hexagonal LiCaP (space group No. 189) / PET-OMat-S (machine-learned potential) (remark: without LO-TO splitting) / highest Γ-point phonon frequency: 383 1/cm